hybrid DFT (HSE06) run on H interstitial in an amorphous In-Si mixed oxide (In:Si = 14:1 by moles of metal), 152-atom sample no. 5 (remark: a learned potential made the glass; not checked against measurements; the RPA puts such levels lower in energy) finished: Ec − E(+1/-1) between the ground-state sites of the two charge states (q = -1: hydride only) = -1.48 eV, energy of the conduction band minimum relative to the (+1/-1) transition level, between each charge state's most favourable site = -1.07 eV
DD-RSH-CAM run on 2H-molybdenum disulfide, carbon replacing sulfur finished: (0/-) charge transition level below the CBM = 0.68 eV
hybrid DFT (HSE06) run on ferroelectric lithium tantalate, chlorine replacing oxygen (remark: the host's gap is unsure; this method missed its lab check) finished: (+/0) charge transition level below the CBM = 0.28 eV
r2SCAN+rVV10+SOC run on CH2 substituting for N in freestanding monolayer h-BN (remark: the same atoms are lower as another defect; the conduction band edge is a weakly bound state; such values missed their lab check) finished: (+/0) charge transition level below the CBM = 3.38 eV, (0/-) charge transition level below the CBM = 2.93 eV
HISS run on (O2)_i in a-InZnO (In:Zn = 2:1), at a site beside a void where it rests at charge 0 as a triplet O2 molecule, with O bonded to Zn at 2.45 Å, and O bonded to In at 2.59 Å (remark: a learned potential made the glass; not checked against measurements, and a related check on crystals missed; one site in one model; includes a lasting rearrangement of the glass) finished: (-/2-) charge transition level below the CBM = 0.40 eV
HISS run on interstitial oxygen in amorphous indium gallium zinc oxide (In:Ga:Zn = 1:3:2), at a site where it rests at charge 0 as a peroxide ion, with O bonded to Ga at 1.94 Å, Ga at 2.12 Å, and O bonded to Zn at 2.02 Å, Ga at 2.16 Å, Zn at 2.19 Å (remark: a learned potential made the glass; not checked against measurements, and a related check on crystals missed; a single hole may be bound too weakly; one site in one model; a lower form of another sort isn't counted) finished: (0/-) charge transition level below the CBM = 1.71 eV, (-/2-) charge transition level below the CBM = 2.52 eV, (0/-) charge transition level above the VBM = 1.99 eV, (-/2-) charge transition level above the VBM = 1.18 eV
HSE06 (relaxed in HSE06) run on interstitial H in amorphous In-W oxide (In:W = 14:1), 156-atom sample no. 2 (remark: a learned potential made the glass; not checked against measurements; the RPA puts such levels lower in energy) finished: Ec − E(+1/-1) between the ground-state sites of the two charge states (q = -1: hydride only) = -0.83 eV, energy of the conduction band minimum relative to the (+1/-1) transition level, between each charge state's most favourable site = -0.58 eV
hybrid DFT (HSE06) run on monoclinic HfO2 [P21/c], S on O's site, on the 4e site with 3 Hf + 1 O neighbours at a mean 2.19 Å (remark: a charge may not be stable; the host's gap may be too narrow) finished: (0/2-) charge transition level below the CBM = 0.06 eV
DD-RSH-CAM run on tetragonal perovskite lead titanate, copper replacing titanium (remark: less sure for a partly filled d or f shell; this method missed its lab check) finished: (2-/3-) charge transition level below the CBM = 0.48 eV
DFT (r2SCAN) run on N on O's site in amorphous Ga-Zn oxide (Ga:Zn = 1:2), mean over sites (remark: a learned potential made the glass; not checked against measurements, and a related check on crystals missed; a single hole may be bound too weakly) finished: (+/0) charge transition level below the CBM = 1.30 eV, (0/-) charge transition level below the CBM = 0.72 eV, (+/0) charge transition level above the VBM = 0.25 eV, (0/-) charge transition level above the VBM = 0.83 eV